First-principles data

Compound  Symmetry  Case  Method  Remark  Result
zincblende zinc sulfide  -  Cl on the S site neighboring a Zn monovacancy (Cl_S–V_Zn)  HSE06  the host may rearrange around Cl_S–v_Zn(+1)  net spin magnetic moment m_s at defect charge +1 0 μ_B
K9Fe2S7(100) surface  P213, No. 198  outermost layer K, subsurface KS, from the bulk band edges  r2SCAN+rVV10  -  electron affinity 1.6 eV
BaIn2Se4  Fddd, No. 70  Sn on the In site (Sn_In), 32h position, fractional coordinates 0.12, 0.26, 0.75  r2SCAN+rVV10 with HSE06 band edges  -  E(+/0) - E_VBM 1.86 eV; E_CBM - E(+/0) 0.81 eV; E(0/-) - E_VBM 2.07 eV; E_CBM - E(0/-) 0.60 eV
YCoC2  Amm2, No. 38  neutral Y monovacancy (V_Y), Y-rich growth conditions  r2SCAN  -  defect formation enthalpy ΔH_f 4.9 eV
rhombohedral ferric sulfate  -  -  r2SCAN+U  -  nearest-neighbour S–O distance 1.47 Å; nearest-neighbour Fe–O distance 1.99 Å
zinc rhodium oxide spinel  -  interstitial O (O_i)  DD-RSH-CAM  further charges may be stable  E(0/-) - E_VBM 3.04 eV; E_CBM - E(0/-) 0.65 eV; E(-/2-) - E_VBM 3.64 eV; E_CBM - E(-/2-) 0.05 eV
Cd4BeS5  I-4, No. 82  Cd monovacancy (V_Cd), under the most favorable growth conditions for the defect  r2SCAN with HSE06 band edges  further charges may be stable  defect formation energy at the valence band maximum (q = +4) 0.76 eV; defect formation energy at the valence band maximum (q = +3) 0.86 eV; defect formation energy at the valence band maximum (q = +2) 0.86 eV; defect formation energy at the valence band maximum (q = 0) 2.33 eV; defect formation energy at the valence band maximum (q = -1) 3.29 eV; defect formation energy at the valence band maximum (q = -2) 4.56 eV
InAs0.489Sb0.511  F-43m, No. 216  substitutionally disordered alloy  r2SCAN+rVV10  -  heat of mixing 16.8 meV/atom; alloy interaction parameter 0.134 eV per shared site; volumetric mass density 5.66 g cm⁻³; (V − V_Vegard)/V_Vegard -0.1 %
Ga2SbP(001) surface  I-42d, No. 122  outermost layer half a plane of Ga, subsurface SbP, from the bulk band edges  r2SCAN  -  E_vac − E_VBM 4.7 eV
Pd2ZrIn  Fm-3m  (111) surface, ending in In over Pd  r2SCAN  -  vacuum work function 4.1 eV
alpha-gadolinium(10-11) surface  -  outermost layer Gd, subsurface Gd  r2SCAN  -  γ_surf 0.9 J/m2
double perovskite strontium magnesium molybdate  I4/m, No. 87  Mn on the Mg site (Mn_Mg)  r2SCAN with HSE06 band edges  -  E(2+/+) - E_VBM 2.92 eV; E_CBM - E(2+/+) 0.62 eV; E(+/0) - E_VBM 3.00 eV; E_CBM - E(+/0) 0.55 eV
CuGaTeSe  Cc  N on Te's site  HSE06  -  E(0/-) - E_VBM 0.04 eV; E_CBM - E(0/-) 1.32 eV
RhCu2(01-11) surface  P-3m1, No. 164  outermost layer RhCu2, subsurface RhCu2  r2SCAN  -  perpendicular relaxation of the outermost copper atoms away from the slab's central plane -0.09 Å; perpendicular relaxation of the outermost rhodium atoms away from the slab's central plane 0.03 Å
MgRhF6(10-11) surface  R-3, No. 148  outermost layer half a plane of Mg, subsurface F  r2SCAN  -  γ_surf 0.6 J/m2
wurtzite GaN  P63mc  O on N's site next to interstitial H  HSE06  -  pairing energy (positive if bound) for Fermi level at the valence band maximum -0.52 eV; pairing energy (positive if bound) for Fermi level in the middle of the gap -0.52 eV; pairing energy (positive if bound) for Fermi level at the conduction band minimum 0.96 eV; pairing energy (positive if bound) for neutral pair from neutral constituents 1.70 eV
Ba4MnSn3O12(211) surface  Im-3m, No. 229  outermost layer half a plane of O, subsurface Ba2Sn2O2, from the bulk band edges  HSE06  -  electron affinity 4.4 eV
Sr4ZnIn3(100) surface  P4/mmm, No. 123  outermost layer half a plane of Sr, subsurface ZnIn3  r2SCAN  -  γ_surf 0.8 J/m2
Cs2Ni3S4  P63/mmc  Cl on S's site, site 4e at 0 0 0.15, in the growth that favours it most  r2SCAN+rVV10 with HSE06 band edges  further charges may be stable  defect formation energy at the valence band maximum (q = +1) 0.92 eV; defect formation energy at the valence band maximum (q = 0) 1.98 eV; defect formation energy at the valence band maximum (q = -1) 3.56 eV
HfZrO4  Pc  F on O's site next to La on Hf's site, an ordered alloy  PBE0  -  E(+/0) - E_VBM 0.96 eV; E(0/-) - E_VBM 5.66 eV; E(-/2-) - E_VBM 5.67 eV
ZrO2 (zirconia)  P42/nmc, No. 137  Mo on the Zr site (Mo_Zr)  DD-RSH-CAM  -  ZPL for capture of a valence-band hole (initial charge state 0) 3.38 eV; Franck–Condon relaxation energy on hole trapping by the 0 charge state 1.40 eV; average phonon energy ⟨ħω⟩ for hole trapping at a defect of charge 0 63 meV; lower bound on the Huang–Rhys factor S for hole capture in charge state 0 22.3; classical NMP hole-capture barrier (initial charge state 0) 0.70 eV; peak photon energy emitted if hole capture by the 0 charge state is radiative 1.98 eV
hexagonal chromium disilicide(0001) surface  -  outermost layer CrSi2, subsurface CrSi2  r2SCAN  -  γ_surf 2.0 J/m2
AlSnSbO6  P-31c  Sb vacancy  r2SCAN with HSE06 band edges  further charges may be stable  unpaired electron count at charge +3 2; unpaired electron count at charge +2 1; unpaired electron count at charge 0 1; unpaired electron count at charge -1 2; unpaired electron count at charge -3 2; unpaired electron count at charge -4 1
AgBi2Se3Cl  P21/m, No. 11  Cl on the Se site (Cl_Se), 2e site at (0.2, 0.25, 0.66), most favorable growth conditions for the defect  r2SCAN+rVV10 with HSE06 band edges  -  defect formation energy at mid-gap 0.06 eV